First-principles data

Q: What does DD-PBE0 on HSE06 geometries give for the In(Ga)–Mn(Ga) center in gallium(III) nitride (charge 0, spin 2, about Cs symmetry, nucleus: Ga with 4 N at 1.94 to 1.95 Å, 3.15 Å from the atom with the most spin, mean of 2 alike)?
A: The ⁶⁹Ga quadrupole coupling constant is -2.34 MHz and the spin-up minus spin-down electron count in the atom's Voronoi cell is 0.010 electrons.